Simulation summary

## ScO (R-3m)
MACE-MPA-0+D3(BJ) (machine-learned potential) results
energy of formation: -2.96 eV/atom

## ordered Sr0.5Ca0.5F (R-3m)
vdW-DF-cx results
remark: doubtful: it includes the strain energy of another functional's geometry
energy of formation: -2.96 eV/atom